DFT results

V2Ni8B in Immm | r2SCAN | Curie transition temperature 15 K | mean-field critical temperature 20 K | Θ_CW 20 K
Y8Sn5Bi in I-4 | r2SCAN | Curie transition temperature 30 K | mean-field critical temperature 33 K | Θ_CW 32 K | bandwidth of the spin-wave dispersion 196 meV
ZnCoFe4O8 in R3m | r2SCAN | Curie transition temperature 423 K | spin-wave stiffness coefficient 345 meV Å² | exchange constant A 6.5 pJ/m; vs observed: Co0.5Zn0.5Fe2O4 (alloy, Fd-3m): Curie temperature 543 K (ceramic)
Zr8FeRh3 in C222 | r2SCAN | Curie transition temperature 133 K | mean-field critical temperature 188 K | Θ_CW 188 K | bandwidth of the spin-wave dispersion 71 meV
TlAg2MnCl6 in P1 | r2SCAN | Curie transition temperature 70 K | mean-field critical temperature 79 K | Θ_CW 79 K | bandwidth of the spin-wave dispersion 13 meV
EuRu4Sb12 in Im-3 | r2SCAN+U | Curie transition temperature 14 K | mean-field critical temperature 16 K | Θ_CW 16 K | bandwidth of the spin-wave dispersion 1.7 meV; vs observed: Curie temperature 3.3 K (filled skutterudite, polycrystal), Curie-Weiss temperature 3 K (filled skutterudite)
Ni2TeO6 in P42/mnm | r2SCAN | Curie transition temperature 287 K | mean-field critical temperature 565 K | bandwidth of the spin-wave dispersion 583 meV | spin-wave stiffness coefficient 196 meV Å² | exchange constant A 1.7 pJ/m
CuZnRhO4 in Imma | r2SCAN | Curie transition temperature 79 K
NaEuHfNbO6 in F-43m | r2SCAN+U | Curie transition temperature 3.2 K | mean-field critical temperature 4.0 K | Θ_CW 4.0 K | bandwidth of the spin-wave dispersion 0.39 meV | spin-wave stiffness coefficient 1.6 meV Å² | exchange constant A 0.03 pJ/m
Eu2Mg(BO3)2 in C2/m | r2SCAN+U | Curie transition temperature 16 K | mean-field critical temperature 28 K | Θ_CW 28 K | bandwidth of the spin-wave dispersion 3.6 meV | spin-wave stiffness coefficient 3.9 meV Å² | exchange constant A 0.18 pJ/m
Sc5CoRu4 in P4/mmm | r2SCAN | Curie transition temperature 464 K | bandwidth of the spin-wave dispersion 499 meV
Ti4Ni3Pd in R-3m | r2SCAN | Curie transition temperature 98 K | bandwidth of the spin-wave dispersion 326 meV
LiEu4B3N6 in Im-3m | r2SCAN+U | Curie transition temperature 40 K | mean-field critical temperature 55 K | Θ_CW 55 K | bandwidth of the spin-wave dispersion 8.4 meV | spin-wave stiffness coefficient 10 meV Å² | exchange constant A 0.57 pJ/m
MoPt6Al in P4/mmm | r2SCAN | Curie transition temperature 228 K
Y6VBi2 in P-62m | r2SCAN | Curie transition temperature 665 K
Eu(NH3)2(BH4)2 in Pbcn | r2SCAN+U | Curie transition temperature 2.7 K | mean-field critical temperature 4.5 K | Θ_CW 4.5 K | bandwidth of the spin-wave dispersion 0.66 meV | spin-wave stiffness coefficient 1.1 meV Å² | exchange constant A 0.02 pJ/m
CsV3F9 in P6/mmm | r2SCAN | Curie transition temperature 122 K | mean-field critical temperature 178 K | Θ_CW 178 K | bandwidth of the spin-wave dispersion 64 meV | spin-wave stiffness coefficient 90 meV Å² | exchange constant A 1.3 pJ/m
CoZn7 in Fm-3m | r2SCAN | Curie transition temperature 296 K | mean-field critical temperature 483 K | Θ_CW 483 K | bandwidth of the spin-wave dispersion 322 meV
Zr2FeCu in Fm-3m | r2SCAN | Curie transition temperature 455 K | mean-field critical temperature 560 K | Θ_CW 560 K
NiIr4 in I4/m | r2SCAN | Curie transition temperature 205 K | mean-field critical temperature 225 K | Θ_CW 225 K | bandwidth of the spin-wave dispersion 141 meV
Sc6MnP2 in P-62m | r2SCAN | Curie transition temperature 632 K | mean-field critical temperature 806 K | Θ_CW 806 K | bandwidth of the spin-wave dispersion 216 meV | spin-wave stiffness coefficient 1920 meV Å² | exchange constant A 6.6 pJ/m
Fr3KCd2F9 in P-3m1 | r2SCAN | Curie transition temperature 79 K
Ag3TcBr2Cl6 in C2/m | r2SCAN | Curie transition temperature 130 K | mean-field critical temperature 185 K | Θ_CW 185 K
ScTi2Pd3 in Cmmm | r2SCAN | Curie transition temperature 104 K
ZrTaRu2 in Fm-3m | r2SCAN | Curie transition temperature 60 K | mean-field critical temperature 71 K | Θ_CW 71 K
Ba3Y2OsO9 in P-3m1 | r2SCAN | Curie transition temperature 95 K